First-principles data

r2SCAN+rVV10 predicts that ZrO2 with the monoclinic P21/c structure, Sc acceptors on 6.25% of the cation sublattice, O-site vacancies (1.56%) providing charge compensation (clamped to the polar phase's (001) plane at +1% biaxial strain, in its own lowest orientation, one quasi-random Zr30Sc2O63 cell) has an average dynamical charge of Sc, Born (transverse) of 3.90 e, an average dynamical charge of Zr, Born (transverse) of 5.26 e and an average dynamical charge of O, Born (transverse) of -2.63 e.